Simulation summary

Crystal & Symmetry & Case & Functional & Remark & Substitution energy [eV] \\
\hline
AgSe2O5 & P-1 & Cd substituting for Ag, 1 in 4 & rVV10 & - & -1.9 \\
CaAuIn2 & Cmcm & Sr dopant on a Ca site, 1/8 substitution & MS0 & doubtful: it includes the strain energy of another functional's geometry & 0.1 \\